formula; system; theory; remark; result
AuCd-type MoIr; (001) single crystal, in-plane transport perpendicular to [010], fully diffuse surface scattering (p = 0); r²SCAN + a Boltzmann size-effect model; "not checked against measurements; its bulk resistivity comes from a calculation that missed its lab check; the phonons aren't converged"; "square-wire resistivity at 295 K (5 nm wide) 22.5 μΩ cm; square-wire resistivity at 295 K (10 nm wide) 17.1 μΩ cm; square-wire resistivity at 295 K (20 nm wide) 14.1 μΩ cm"
a-InGaZnO4 (low density, 5.24 g/cc); In atom (bonded to 5 O at 2.04 to 2.28 Å), quenched structure 2, no defects; r²SCAN with semicore states; "such values missed their lab check, which had only other elements; a learned potential made the glass"; quadrupole coupling C_Q of ¹¹⁵In 152 MHz
electron-impact ion-pair formation from gas-phase AlH(OH) giving Al(OH)⁺ and H⁻; -; ωB97M-V//ωB97X-D3(BJ); not checked against measurements; thermochemical threshold energy at 0 K 9.61 eV
an isolated pair of neutral Ne and Cd atoms; lowest electronic state found, relative to the separate atoms; scalar-relativistic Hartree-Fock; not checked against measurements; "interaction energy (1.1 Å apart) 57.03 eV; interaction energy (1.2 Å apart) 36.79 eV; interaction energy (1.3 Å apart) 23.61 eV; interaction energy (1.4 Å apart) 15.31 eV; interaction energy (1.5 Å apart) 10.09 eV; interaction energy (1.6 Å apart) 6.775 eV"
the reaction CH2CNHC* → CH2CNC* + H* on Rh(111); -; rev-vdW-DF2; -; "N-H distance in the transition state (breaking bond) 1.47 Å; magnitude of the transition state's imaginary frequency (rigid slab) 1295 cm-1; net Bader charge on the adsorbate in the transition state -0.50 e; zero-point correction to the forward barrier -0.18 eV"
gas-phase reaction Ge(NMe2)2(OiPr)2 → Ge(NMe2)2(OiPr) + OiPr; -; ωB97M(2)//PBE0-D3(BJ); not checked against measurements; bond dissociation enthalpy at 298 K 399.2 kJ/mol
diamond cubic silicon; Y_i, charge +2, spin 1/2, about C3v symmetry, nucleus: Si with 4 Si at 2.35 to 2.36 Å, 4.55 Å from the atom with the most spin, mean of 3 alike; HSE; the isotropic part lacks core polarization; "isotropic ²⁹Si hyperfine coupling a -21.2 MHz; axial ²⁹Si hyperfine coupling b (A∥ = a + 2b) -0.33 MHz"
amorphous In-Ga-Zn oxide (In:Ga:Zn = 4:2:3); "In atom (neighbours O at 2.03, 2.16, 2.28, 2.34 and 2.38 Å; H at 1.87 Å; nearest metal In at 3.17 Å; 1.87 Å from the defect) at interstitial H (charge -1; as H on metal; nearest metals In at 1.9 Å, In at 1.9 Å, Ga at 2.8 Å, Ga at 2.9 Å and In at 3.2 Å)"; HSE06 on r²SCAN geometries; "such values missed their lab check, which had only other elements; a learned potential made the glass; usually not the lowest form at this charge; the sign means little, as η is near 1"; "quadrupole coupling C_Q of ¹¹⁵In -207 MHz; field-gradient asymmetry η 0.88"
NH2/H-terminated AlN(10-10) (one NH2 on each surface Al, one H on each surface N); gain peak (mostly the rock of CH3 bonded to N) in the infrared difference spectrum (after less before, reacting groups only, field normal to the surface, 20 cm-1 line width) of the step N-H* + Hf(NMe2)4 → N-Hf(NMe2)3* + HNMe2, cell area 0.9 nm²; r²SCAN+rVV10; "not checked against measurements; noisy force constants; the product may have lower forms"; infrared intensity gained (per cell, as that of one line of the same height) 8.7 km/mol
Nb on Hf's site in a stack of monoclinic HfO2(010) between Mo(110) electrodes with 5.6 more O per nm²; 3.2 Å from the electrode's outer plane at interface 1, in the monoclinic HfO2, at a site bonded to 7 O, 9.4×10¹³ per cm²; LAK; "one site in one model; not checked against measurements"; formation energy at the electrode's Fermi level (against bcc Nb and hcp Hf) 2.70 eV
a free-standing (101) film of 6 cation layers cut from rutile (P42/mnm) GeO2; 2×1 cell, with 1 H2O taken up on each face per 46 Å² cell; one-shot HSE06 on r²SCAN+rVV10 orbitals and geometries; "not checked against measurements; sensitive to the arrangement of H"; change in ionisation energy from the bare film (from the bulk band edge, mean of both faces) 0.10 eV
aqueous [MoOF4(HF)] complex; distorted octahedral singlet complex; B3LYP-D4/C-PCM with no outer waters; -; highest harmonic wavenumber 3815 cm-1
B-doped 4H-SiC (P6₃mc, 3.0×10²¹ cm⁻³, 6.25% of Si sites substituted); periodic supercell, dopant charge state q = 0, h site next to 4 C, undoped r2SCAN cell parameters, site point group 3m, SOC not included; LAK on r²SCAN geometries; "the same calculation in HSE06 missed its lab check; another form is close in energy, and other methods may prefer it"; "optical effective mass along c (undoped host with as many holes in rigid bands) 1.07 m_e; optical effective mass perpendicular to c (undoped host with as many holes in rigid bands) 1.15 m_e"
IrCl3* + BH2* → IrCl2* + BH2Cl* on Ir(111); -; harmonic transition-state theory on RPBE//rev-vdW-DF2; "a bond is so stretched that an adsorbate may be little more than its pieces; only an estimate, as no saddle converged; further bonds break past the saddle"; log10 of the backward rate constant in s⁻¹ (300 °C, per site at unit coverages) 3.7
Nb adatom on the Si-terminated C40 NbSi2(10-11) surface; lowest-energy displacement pattern found for the top atoms in the termination's own unit cell; r²SCAN + transition-state theory with r²SCAN vibrations; "this method missed its lab check on pure metals' adatoms; its lowest form is Nb on Si's site plus Si adatom; a lower path may exist; uses lower magnetic states in which it wasn't relaxed; this form of the face wouldn't be stable in equilibrium"; "log10 of the defect's own diffusion coefficient in cm²/s at 300 °C (along [010]) -15.1; log10 of the surface mass-transport diffusivity δD in cm³/s at 100 °C (along [010], stoichiometric crystal) -43.7; log10 of the surface mass-transport diffusivity δD in cm³/s at 300 °C (along [010], stoichiometric crystal) -32.4; log10 of the surface mass-transport diffusivity δD in cm³/s at 400 °C (along [010], stoichiometric crystal) -29.3"
2H-MoTe2 (space group P63/mmc) with Nb replacing 3.12% of the Mo atoms (4.1×10²⁰ cm⁻³); ordered uncharged dopants in a bulk layered crystal, r2SCAN+rVV10-optimized lattice of the undoped material, spin-orbit effects ignored; TASK on r²SCAN+rVV10 geometries; the same calculation in HSE06 missed its lab check; "optical effective mass along c (undoped host with as many holes in rigid bands) 1.79 m_e; optical effective mass perpendicular to c (undoped host with as many holes in rigid bands) 0.926 m_e"
(11-1)/(-1-15)[1-10] Σ3 asymmetric tilt GB in CsCl-structured RhAl; -; RPBE; not checked against measurements; work of separation 3.24 J/m²
clean Cu(111) surface; "surface Cu atom (bonded to 9 Cu, and to Cl of the adsorbate; level with the adsorbate-free surface's top heavy atom) beside intact adsorbed BCl2, coverage = 1.14/nm2"; r²SCAN+rVV10; -; "shortest bond length Cu-Cu 2.51 Å; longest bond length Cu-Cu 2.57 Å; bond length Cu-Cl (to the adsorbate) 2.72 Å"
Ga–O bond cleavage in Ga(OH)2(H2O)-OGa(OH)2(H2O) (Ga2O3 cluster model) by acetic acid in aqueous solution; 3 additional explicit waters, etchant concentration 1 mol/L, via initial coordination of the entering group to the metal; r²SCAN-D4/SMD//B3LYP-D4; "this method missed its lab check; the change with temperature is unreliable; the metal has fewer neighbors than in many solids, so may react far more easily than its film; the metal may hold too few waters; ωB97M-V's barriers on metals are below measured ones; forms with a further bridge, which can be much lower, were left out"; log10 of the Eyring rate per bond in s⁻¹ (80 °C, 1 mol/L of etchant) 6.6
4H-silicon carbide; Cu_C, 4H, C(k) site, neutral charge state, 3 unpaired electrons, defect concentration 1×10²⁰ cm⁻³, directionally averaged; PBEsol (partly with r²SCAN force constants) + T-matrix and Boltzmann transport; "the same calculation in r2SCAN missed its lab check; leaves out scattering by the defect's spin or reorientation; from a small supercell, whose images affect the defect strongly"; "lattice thermal conductivity at 200 K 247 W/(m K); lattice thermal conductivity at 400 K 118 W/(m K); lattice thermal conductivity at 600 K 82.9 W/(m K)"
electron-impact ion-pair formation from gas-phase SiOF2 giving SiF2⁺ and O⁻; -; PBE0-D3(BJ)//ωB97X-D3(BJ); not checked against measurements; thermochemical threshold energy at 0 K 14.36 eV
V–Au pair (neutral atoms, isolated); lowest-lying state found, central collision (b = 0), energy in the centre-of-mass frame; scalar-relativistic LDA; not checked against measurements; "distance of closest approach (at 1 eV) 1.775 Å; distance of closest approach (at 3 eV) 1.700 Å; distance of closest approach (at 10 eV) 1.543 Å; distance of closest approach (at 30 eV) 1.339 Å; distance of closest approach (at 100 eV) 1.087 Å; distance of closest approach (at 300 eV) 0.863 Å"
H2O adsorbed on hydroxylated MgO(111), with 13.1 bridging OH per nm²; not dissociated, surface concentration 1.09E14 cm-2; r²SCAN+rVV10; -; "net Bader charge on the adsorbate -0.05 e; vacuum level shift on adsorption 0.47 eV"
SiOH* → OH* + Si* on Ru(10-15); -; rev-vdW-DF2; this method missed its lab check; activation barrier from the adsorbed reactant 0.96 eV